DFT results

Compound  Space group  Theory  Remark  SrSiO3–SrSiS3 mixing energy (Pm-3m endmembers as reference) [meV/atom]
SrSiSO2  P4/mmm  r²SCAN  doubtful: the cell and its end members may not have kept one structure  372.1